Computed values

CuIn3P2Te2 (P-4m2, no. 115); GW (G₀W₀@r2SCAN); quasi-particle pole strength at the valence band top 0.69; Z_CBM 0.73
C7H6BFO3 (P-1, no. 2); r2SCAN+rVV10; dNN(H–O) 0.98 angstrom; dNN(C–H) 1.08 angstrom; dNN(C–O) 1.23 angstrom; dNN(C–F) 1.35 angstrom; dNN(B–O) 1.36 angstrom; shortest C–C bond length 1.38 angstrom